Co2Pd2BiSbAs2 (Pmm2), 2 + 2 superlattice by r2SCAN => mean distance from Bi to its 6 nearest neighbours 2.702 Å